First-principles data

| Formula | Space group | Method | Remark | Result |
|---|---|---|---|---|
| orthorhombic Rb3PO4 | Pnma, #62 | HSE | - | calculated least direct gap 5.42 eV |
| tetragonal Ta2Ir2InSb | I-42d, #122 | HSE | - | calculated least direct gap 1.40 eV |
| SnTaO3N | Amm2 | HSE | - | calculated least direct gap 2.62 eV |
| rhombohedral TlYO2 | R-3m, #166 | HSE | - | calculated least direct gap 2.43 eV; calculated band gap with spin-orbit coupling 2.16 eV |
| orthorhombic BeSi2B2 | Pnma, #62 | HSE | - | calculated least direct gap 0.74 eV |
| monoclinic Ca2Si5N8 | Cc, #9 | HSE | - | calculated least direct gap 4.89 eV |
| trigonal KPrSnSe3 | P3m1, #156 | HSE | 4f levels left out | calculated least direct gap 2.40 eV; calculated band gap with spin-orbit coupling 1.85 eV |
| trigonal ordered Mg0.5Cd0.5S | P3m1, #156 | HSE | - | calculated least direct gap 2.58 eV |